Computed values

Q: What does G0W0@r2SCAN (with r2SCAN's spin-orbit coupling added) give for In$_2$MgTe$_4$ (space group I$\bar{4}$2m, No. 121)?
A: The calculated difference between the direct and fundamental band gaps (G0W0+SOC) is 0.00 eV.